First-principles data

compound	space group	method	position of the strongest infrared absorption band [1/cm]	I_IR of the strongest band [km/mol]	total IR intensity [km/mol]	maximum polar-mode LO frequency ω_LO [1/cm]
CaBiO3	R3, no. 146	r2SCAN	236	674	3954	604
NiCO4	P2_1, no. 4	r2SCAN+U and HSE06	1316	1730	4128	1645